Al3 Nb1 (I4/mmm), (101) face, outer planes as cut: Al/Nb/Al/Al at depths of 0.0/0.9/1.8/2.6 Å, axes: 3.8 × 3.8 × 8.6 Å; r2SCAN+rVV10//rev-vdW-DF2 (remark: not checked against measurements); WF 4.47 eV